Compound	Case	Functional	Remark	Result
fluorinated (-111) facet of m-HfO2 carrying 18.3 F per nm²	one impact of a neutral 5 eV F atom, θ = 0° from the surface normal, impact parameter b = 1.14 Å (F, height 1.0 Å) and 1.30 Å (Hf, depth 0.5 Å), T_slab = 0 K, depth = 0 at the topmost host atom, negative above	r2SCAN molecular dynamics	the total energy wasn't well conserved; one trajectory, not a mean	kinetic energy of the projectile (at 58.3 fs) 0.34 eV; kinetic energy of the projectile (at 100.3 fs) 0.10 eV; kinetic energy of the projectile (at 139.3 fs) 0.16 eV; kinetic energy of the projectile (at 169.3 fs) 0.16 eV; kinetic energy of the projectile (at 211.3 fs) 0.04 eV
bare Pt(111)	one impact of a neutral 14.3 eV Xe atom, incident at 45° from the normal, on a line that passes 1.34 Å from Pt at the top and 1.03 Å from Pt at the top, slab at 0 K, depths below the host's highest atom, negative above it	r2SCAN molecular dynamics	one trajectory, not a mean	kinetic energy of the projectile (at 89.4 fs) 8.70 eV; kinetic energy of the projectile (at 97 fs) 6.55 eV; kinetic energy of the projectile (at 131.4 fs) 6.16 eV; kinetic energy of the projectile (at 173.1 fs) 7.16 eV; kinetic energy of the projectile (at 213 fs) 7.19 eV; kinetic energy of the projectile (at 253.1 fs) 7.13 eV
rearranged form of amorphous SiO2 with F	one impact of a neutral 15 eV Ar atom, incident along the normal, aimed at a point 0.1 Å from the middle of the widest gap between the top atoms, on a line that passes 1.84 Å from F 0.5 Å below the top and 1.56 Å from O 1.2 Å below the top, slab at 0 K, depths below the host's highest atom, negative above it	r2SCAN molecular dynamics	the total energy wasn't well conserved; one trajectory, not a mean; a learned potential made the glass	kinetic energy of the projectile (at 522.5 fs) 0.42 eV
F-terminated Si(100)-(2×1) (one F per dimer atom)	one impact of a neutral 25 eV Ar atom, incident along the normal, on a line that passes 1.28 Å from F 1.5 Å above the top and 1.26 Å from Si at the top, slab at 0 K, depths below the host's highest atom, negative above it	r2SCAN molecular dynamics	one trajectory, not a mean	kinetic energy of the projectile (at 33.6 fs) 14.78 eV; kinetic energy of the projectile (at 41.8 fs) 9.60 eV; kinetic energy of the projectile (at 80.9 fs) 0.53 eV; kinetic energy of the projectile (at 140 fs) 1.63 eV; kinetic energy of the projectile (at 161 fs) 1.78 eV; kinetic energy of the projectile (at 203 fs) 1.77 eV
pristine copper (111) surface	one impact of a neutral 35 eV Ar atom, θi = 0° from the normal, aim point 0.1 Å off the topmost Cu, impact parameter b = 0.10 Å (top Cu) and 1.36 Å (Cu, 2.1 Å deep), T_slab = 0 K, depth = 0 at the topmost host atom, positive downward	r2SCAN molecular dynamics	one trajectory, not a mean	kinetic energy of the projectile (at 1 fs) 35.02 eV; kinetic energy of the projectile (at 6 fs) 34.96 eV; kinetic energy of the projectile (at 11 fs) 34.77 eV; kinetic energy of the projectile (at 16 fs) 33.52 eV; kinetic energy of the projectile (at 21.4 fs) 19.87 eV; kinetic energy of the projectile (at 23.9 fs) 4.93 eV
pristine tungsten (110) surface	one impact of a neutral 5 eV Cl atom, θi = 0° from the normal, aim point 0.1 Å off the topmost W, impact parameter b = 0.10 Å (top W) and 1.48 Å (W, 2.1 Å deep), T_slab = 0 K, depth = 0 at the topmost host atom, positive downward	r2SCAN molecular dynamics	one trajectory, not a mean	kinetic energy of the projectile (at 62.2 fs) 4.47 eV
pristine molybdenum (110) surface	one impact of a neutral 5 eV H atom, θi = 0° from the normal, aim point 0.1 Å off the topmost Mo, impact parameter b = 0.10 Å (top Mo) and 1.47 Å (Mo, 2.1 Å deep), T_slab = 0 K, depth = 0 at the topmost host atom, positive downward	r2SCAN molecular dynamics	one trajectory, not a mean; leaves out the loss to the electrons, which may be larger	kinetic energy of the projectile (at 0.3 fs) 5.64 eV; kinetic energy of the projectile (at 2.1 fs) 6.82 eV; kinetic energy of the projectile (at 3.8 fs) 6.98 eV; kinetic energy of the projectile (at 5.9 fs) 0.07 eV; kinetic energy of the projectile (at 6.8 fs) 3.92 eV; kinetic energy of the projectile (at 8.7 fs) 7.02 eV
Si0.5Ge0.5(100)-(2×1), with one Cl on each dimer atom	one impact of a neutral 25 eV Ar atom, incident along the normal, on a line that passes 1.58 Å from Cl 1.9 Å above the top and 1.82 Å from Si 2.5 Å below the top, slab at 0 K, depths below the host's highest atom, negative above it	r2SCAN molecular dynamics	the total energy wasn't well conserved; one trajectory, not a mean	kinetic energy of the projectile (at 1.2 fs) 25.02 eV; kinetic energy of the projectile (at 7.1 fs) 24.97 eV; kinetic energy of the projectile (at 13 fs) 24.37 eV; kinetic energy of the projectile (at 19.1 fs) 21.72 eV; kinetic energy of the projectile (at 24.4 fs) 17.83 eV; kinetic energy of the projectile (at 25.8 fs) 16.92 eV
free sheet of graphene	one impact of a neutral 35 eV Ar atom, at normal incidence, aiming point 0.1 Å from the center of the largest gap between surface atoms, line of incidence 1.32 and 1.36 Å from two surface C atoms, substrate at 0 K, depths relative to the highest substrate atom, positive into the substrate	r2SCAN molecular dynamics	one trajectory, not a mean	kinetic energy of the projectile (at 62.7 fs) 1.43 eV; kinetic energy of the projectile (at 85.6 fs) 1.52 eV; kinetic energy of the projectile (at 108.9 fs) 1.54 eV
GaN(0001), with three Cl for every four top Ga atoms	one impact of a neutral 25 eV Ne atom, θ = 0° from the surface normal, impact parameter b = 1.42 Å (Cl, height 1.8 Å) and 0.16 Å (Ga, depth 0.1 Å), T_slab = 0 K, depth = 0 at the topmost host atom, negative above	r2SCAN molecular dynamics	one trajectory, not a mean	kinetic energy of the projectile (at 0.8 fs) 25.00 eV; kinetic energy of the projectile (at 5 fs) 24.88 eV; kinetic energy of the projectile (at 9.3 fs) 23.97 eV; kinetic energy of the projectile (at 13.7 fs) 20.63 eV; kinetic energy of the projectile (at 18.5 fs) 17.74 eV; kinetic energy of the projectile (at 23.5 fs) 17.66 eV